Simulation summary

* tetragonal BiCuSeO (P4/nmm, tetragonal), at 4 GPa: PET-OMat-S+D3(BJ) (machine-learned potential) cell volume per atom 16.2 A^3/atom